Calculated properties

LDA run on Al0.75Sc0.25N (wurtzite), Ca content 2.08% and Zr content 2.08% of cation sites, stress-free, one quasi-random Al34Sc12ZrCaN48 cell finished: static permittivity perpendicular to c (at fixed strain) = 9.70, static permittivity along c (at fixed strain) = 13.08
GGA-PBEsol run on wurtzite AlN with Be on 4.17% of the cation sites and Hf on 4.17% of the cation sites, stress-free, one quasi-random Al44Be2Hf2N48 cell finished: static permittivity perpendicular to c (at fixed strain) = 8.69, static permittivity along c (at fixed strain) = 10.51
GGA-PBEsol run on wurtzite Al0.75Sc0.25N containing 8.33 at.% boron relative to total cations, stress-free, one quasi-random Al32Sc12B4N48 cell finished: static permittivity perpendicular to c (at fixed strain) = 10.40, static permittivity along c (at fixed strain) = 13.02
LDA run on wurtzite AlN containing 8.33 at.% gallium relative to total cations, stress-free, one quasi-random Al44Ga4N48 cell finished: static permittivity perpendicular to c (at fixed strain) = 8.18, static permittivity along c (at fixed strain) = 9.59
LDA run on wurtzite ZnO with Li on 4.17% of the cation sites and Al on 4.17% of the cation sites, stress-free, one quasi-random Zn44Li2Al2O48 cell (remark: not checked against measurements) finished: static permittivity perpendicular to c (at fixed strain) = 9.03, static permittivity along c (at fixed strain) = 9.80
r2SCAN+rVV10 run on wurtzite GaN with Sc on 41.7% of the cation sites, (0001) film at -1% biaxial strain, one quasi-random Ga28Sc20N48 cell (remark: not checked against measurements) finished: static permittivity perpendicular to c (at fixed strain) = 10.70, static permittivity along c (at fixed strain) = 13.05
GGA-PBEsol run on AlN (wurtzite), Mg content 8.33% and Ti content 8.33% of cation sites, (0001) film at +2% biaxial strain, one quasi-random Al40Mg4Ti4N48 cell (remark: not checked against measurements) finished: static permittivity perpendicular to c (at fixed strain) = 9.51, static permittivity along c (at fixed strain) = 12.73
r2SCAN+rVV10 run on wurtzite GaN with Ca on 12.5% of the cation sites and Hf on 12.5% of the cation sites, stress-free, one quasi-random Ga36Ca6Hf6N48 cell (remark: not checked against measurements) finished: static permittivity perpendicular to c (at fixed strain) = 10.69, static permittivity along c (at fixed strain) = 12.58
r2SCAN+rVV10 run on AlN (wurtzite), Zn content 16.7% and Ti content 16.7% of cation sites, (0001) film at +1% biaxial strain, one quasi-random Al32Zn8Ti8N48 cell (remark: not checked against measurements) finished: static permittivity perpendicular to c (at fixed strain) = 10.09, static permittivity along c (at fixed strain) = 12.82
r²SCAN run on wurtzite AlN containing 50 at.% scandium relative to total cations, (0001) film at -2% biaxial strain, one quasi-random Al24Sc24N48 cell (remark: not checked against measurements) finished: static permittivity perpendicular to c (at fixed strain) = 10.00, static permittivity along c (at fixed strain) = 14.06
GGA-PBEsol run on w-Al0.67Sc0.33N with 8.33% P on the anion sublattice, stress-free, one quasi-random Al32Sc16P4N44 cell finished: static permittivity perpendicular to c (at fixed strain) = 11.16, static permittivity along c (at fixed strain) = 15.06
GGA-PBEsol run on ZnO (wurtzite), Li content 16.7% and Y content 16.7% of cation sites, stress-free, one quasi-random Zn32Li8Y8O48 cell (remark: not checked against measurements) finished: static permittivity perpendicular to c (at fixed strain) = 10.68, static permittivity along c (at fixed strain) = 13.84